When Si incorporated on the As sublattice (SiAs) (site 4 of 4) in As₆BGa₅ [Pmm2, #25] (1/12 substitution) is calculated with DFT-PBEsol, the unit-cell edge length a is 3.871 Å, the b is 11.78 Å, the length of lattice vector c is 5.571 Å, the average distance from the dopant site to its 4 nearest neighbors is 2.386 Å and the ΔV/V (per-atom volumes) is -0.373 %.